First-principles data

We ran HSE06 ΔSCF on r²SCAN geometries on an O atom (neighbours Ga at 1.87 Å (which has 4 O), In at 2.20 Å (6 O), Zn at 2.22 Å (5 O), In at 2.24 Å (6 O)) in amorphous mixed oxide of indium, gallium and zinc in the atomic proportions 2:3:1 (defect-free, melt-quenched sample 7) (remark: not checked against measurements; a learned potential made the glass) and found that its EB(O 1s) − ⟨EB(O 1s, defect-free film)⟩ is -0.12 eV.

When an O atom (bonded to 2 Si at 1.62 Å with an angle of 165°; 5.5 Å from the defect's centre; 4.3 Å into the amorphous SiO2 from the interface) at an O vacancy (charge 0; 1.3 Å into the amorphous SiO2 from the interface) in a stack of amorphous SiO2 film on a β-Ga2O3(-201) substrate is calculated with PBEsol ΔSCF on HSE06 geometries (remark: atoms' shifts narrowly missed their lab check; one small model of the interface; includes this model's interface dipole), the core-level O 1s binding-energy shift relative to the mean line inside the β-Ga2O3 without the defect is 1.26 eV, the initial-state part of the O 1s shift (relative to the mean line inside the β-Ga2O3 without the defect) is -0.16 eV and the final-state (screening) part of the O 1s shift (relative to the mean line inside the β-Ga2O3 without the defect) is 1.42 eV.